With DFT (r2SCAN), we obtain for Ga4Al2PSb5 [P3m1, #156] (+1.5% uniaxial strain parallel to [1-100]) a mean transverse strain of -0.308 %.
With DFT (PBEsol), we obtain for MnIrCoAl [P4/nmm] (+1.6% uniaxial strain along [001]) a mean transverse strain of -0.581 %.
Calculations on MgPb3Sn2Se6 [P3m1, #156] (-1% uniaxial strain parallel to [11-20]) with DFT (r2SCAN) yield a mean transverse strain of 0.305 %.
With hybrid DFT (HSE06), we obtain for Ba2SrI6 [P-62m, #189] (-1.6% uniaxial strain parallel to [11-20]) a mean transverse strain of 0.623 %.
With DFT (r2SCAN), we obtain for Mg3Cu2Zn2P4 [P-3m1, #164] (-1.6% uniaxial strain parallel to [11-20]) a mean transverse strain of 0.504 %.
Calculations on Sc6RuTe2 [P-62m] (-1.5% uniaxial strain along [1-100]) with DFT (r2SCAN) yield a mean transverse strain of 0.854 %.
With DFT (r2SCAN), we obtain for TiCo2As2 [P-3m1, #164] (+1% uniaxial strain parallel to [1-100]) a mean transverse strain of -0.358 %.
With DFT (r2SCAN), we obtain for Ti3VC2P2 [P-3m1, #164] (+2.4% uniaxial strain parallel to [0001]) a mean transverse strain of -0.744 %.